| Compound | Space group | System | Theory | Ionisation energy by HSE06 at the most stable face [eV] | Electron affinity by HSE06 [eV] |
|---|---|---|---|---|---|
| In3TaS4(100) slab | I-43m, no. 217 | - | HSE06, with the vacuum from r²SCAN+rVV10 | 6.47 | 3.91 |
| Rb3Cu3As2(0001) slab | R-3m, no. 166 | - | HSE06, with the vacuum from r²SCAN+rVV10 | 2.39 | 0.30 |
| MgIn2Se4(100) slab | I-4, no. 82 | - | HSE06, with the vacuum from r²SCAN+rVV10 | 7.16 | 4.82 |
| tetragonal BiOI | P4/nmm | (001) surface | HSE06, with the vacuum from r²SCAN+rVV10 | 6.85 | 4.42 |
| Ca4Bi2O | I4/mmm | (001) surface | HSE06, with the vacuum from r²SCAN+rVV10 | 4.00 | 2.58 |
| LuOAt(001) slab | P4/nmm, no. 129 | - | HSE06, with the vacuum from r²SCAN+rVV10 | 5.78 | 2.43 |
| baddeleyite-type NbON(100) slab | P2_1/c, no. 14 | - | HSE06, with the vacuum from r²SCAN+rVV10 | 7.79 | 5.04 |
| K3Cu3As2(0001) slab | R-3m, no. 166 | - | HSE06, with the vacuum from r²SCAN+rVV10 | 2.76 | 0.70 |
| LiBiO2(100) slab | Ibam, no. 72 | - | HSE06, with the vacuum from r²SCAN+rVV10 | 5.55 | 2.35 |
| defect chalcopyrite ZnGa2Se4(100) slab | I-4, no. 82 | - | HSE06, with the vacuum from r²SCAN+rVV10 | 6.91 | 4.26 |
| Ga2Te2Se(130) slab | Imm2, no. 44 | - | HSE06, with the vacuum from r²SCAN+rVV10 | 6.21 | 4.47 |
| CdGa2Se2S2(100) slab | P2_1, no. 4 | - | HSE06, with the vacuum from r²SCAN+rVV10 | 7.34 | 4.46 |
| NiPdO4(011) slab | P2_1/c, no. 14 | - | HSE06, with the vacuum from r²SCAN+rVV10 | 9.01 | 7.28 |